PBEsol predicts that CsRb3Gd4Se8 [R-3m] has a shear modulus (VRH average) of 22.31 GPa, a Young's modulus (Voigt–Reuss–Hill average) of 55.87 GPa, an elastic modulus C11 of 69.66 GPa, an elastic modulus C12 of 19.53 GPa, an elastic modulus C13 of 23.06 GPa and an elastic modulus C33 of 67.25 GPa.
HSE06 gives Ag₇Co [I4/mmm] a formation enthalpy of 0.04 eV/atom.
HSE12s gives Au₃Co₃Sn₂ [Pm] (+2% uniaxial strain along [010]) a computed band gap Eg of 0.00 eV.
PET-OMat-S (machine-learned potential) predicts that O₅Pt₂Y₂ [P4₂/m] has a bulk modulus B0 of 142 GPa.
PBEsol gives Al₂CoTi₂ [R3m] a unit cell dimension a of 2.833 Å, a cell parameter along the c axis of 32.05 Å, a calculated density of 4.664 g cm⁻³ and a nearest-neighbor distance averaged over all atoms of 2.613 Å.
PBEsol gives SnPb2TeO4Br2 [Amm2] (-1.2% biaxial strain in the (100) plane) a computed band gap Eg of 1.14 eV.
SCAN+rVV10 gives Ag₆LaSi₂ [P4/mmm] a formation enthalpy of -0.25 eV/atom.
r2SCAN gives As₄Ni₃PdZr₃ [Pm] an electronic density of states near the Fermi level (within about 0.4 eV) of 0.342 states/eV per atom.
PBEsol predicts that Ge₃PbSSe₃ [Cm] has a volume per atom of 22.9 Å3/atom.
PBEsol gives KSScSe [R3m] a formation enthalpy of -1.71 eV/atom.
PBEsol+DMFT gives MoBiF6 [R-3] a largest screened d-shell local moment in the paramagnetic phase of 2.878 μ_B and a highest instantaneous on-site magnetic moment of the d electrons of 2.970 μ_B.
CAM-B3LYP predicts that Ba₂O₆PdZr [Fm-3m] has a computed minimum direct energy gap of 5.967 eV.